Computed values

| compound | symmetry | case | method | result |
|---|---|---|---|---|
| Ge | No. 227 | under (110)[11̄0] shear, all other stress components relaxed | r2SCAN meta-GGA | relative change in shear-plane spacing at 21% shear strain -2.0 %; relative change in shear-plane spacing at 24.5% shear strain -2.7 %; relative change in shear-plane spacing at 28% shear strain -3.7 %; relative change in shear-plane spacing at 31.5% shear strain -4.8 %; relative change in shear-plane spacing at 35% shear strain -6.1 %; relative change in shear-plane spacing at 38.5% shear strain -7.6 % |
| GaN | No. 186 | wurtzite-type, pure shear stress on (0001) along [11̄00] added to a fixed isotropic tension of 2 GPa, cell otherwise relaxed, stress and strain taken from the prestressed state | r2SCAN meta-GGA | relative change in shear-plane spacing at 1.4% shear strain 0.0 %; relative change in shear-plane spacing at 3.5% shear strain 0.0 %; relative change in shear-plane spacing at 7% shear strain 0.1 %; relative change in shear-plane spacing at 10.5% shear strain 0.2 %; relative change in shear-plane spacing at 14% shear strain 0.3 %; relative change in shear-plane spacing at 17.5% shear strain 0.5 % |